| formula | symmetry | functional | bare plasma frequency ω$_{pl}$ [eV] | RMS Fermi velocity [×10⁵ m/s] | ρ$_{0λ}$ product [×10⁻¹⁶ Ω m²] | smallest intraband plasma frequency [eV] | maximum plasma frequency [eV] | best-axis ρλ [×10⁻¹⁶ Ω m²] |
|---|---|---|---|---|---|---|---|---|
| Ti4SnC2 | R-3m | DFT (r2SCAN) | 3.44 | 3.75 | 18.0 | 1.51 | 4.08 | 12.9 |